DFT-PBEsol run on LaPdZnGe₂ (space group I-4m2), neutral La-on-Pd antisite defect, 25-atom cell (remark: doubtful: the average over energy may be far from the value at the Fermi level itself, and can even change the other way) finished: D(E) averaged from about 0.4 eV below to about 0.4 eV above E_F = 0.354 states/eV per atom
DFT-PBEsol run on nickel orthovanadate (space group Cmce) finished: heat of formation = -1.63 eV/atom
rev-vdW-DF2 run on In₂Ga₂S₃Se₃ (space group R3) finished: calculated E_LUMO − E_HOMO = 0.000 eV
DFT-r2SCAN run on CsSnSb (space group C2/m) finished: lattice constant a = 15.06 Å, unit-cell edge length b = 4.443 Å, lattice constant c = 8.707 Å
DFT (LDA) run on FeRhPd (space group P4/nmm), (1 0 0) facet, 6.7 Å film finished: workfunction = 4.45 eV
r2SCAN+SOC run on Hf2Zn3Ga (space group Fmmm), Al substituting for Zn (site 2 of 2), 1 in 18 (remark: doubtful: it includes the strain energy of another functional's geometry) finished: ΔE_sub = -0.30 eV
DFT (LDA) run on MgPb₂SSe₂ (space group Imm2), (1 0 0) facet, 10.2 Å film finished: workfunction = 4.33 eV
DFT-r2SCAN run on MoInO₄ (space group Cmmm), (0 1 0) facet, 6.8 Å film finished: workfunction = 5.13 eV
DFT-HSE06 run on Au2Ag8In (space group C2/m), (100) surface, 14.2 Å film finished: workfunction = 4.41 eV
PET-OMat-S (machine-learned potential) run on Ca₄AlSn₃ (space group I4/mcm), (1 0 1) facet, 13.3 Å film finished: surface energy σ = 0.69 J/m^2
DFT-HSE06 run on EuZn₂ (space group Imma) finished: D(E) averaged from about 0.4 eV below to about 0.4 eV above E_F = 0.560 states/eV per atom, spin polarization near the Fermi level = 9.54 %, largest single-site spin moment (m_max) = 7.035 Bohr magnetons
DFT-PBEsol run on Fe8Au (space group C2/m) finished: calculated band gap = 0.00 eV
DFT-HSE06 run on KLiMgO2 (space group C2/m), Be substituting for Li, 1 in 6 finished: calculated max. energy gap near E_F = 4.136 eV, calculated E_LUMO − E_HOMO = 0.000 eV
r2SCAN+SOC run on TaNb₇N₅ (space group Amm2), neutral N vacancy defect (next to 6 Nb), 26-atom cell finished: D(E) averaged from about 0.4 eV below to about 0.4 eV above E_F = 0.583 states/eV per atom
HSE03 run on MnCo₃B₂ (space group Fmm2), (1 1 0) facet, 3.6 Å film (remark: doubtful: it includes the strain energy of another functional's geometry) finished: surface energy σ = 2.04 J/m^2
DFT-PBEsol run on Ti₂Os₃RuSi₂ (space group Pn-3m) finished: V/N = 13.3 Å3/atom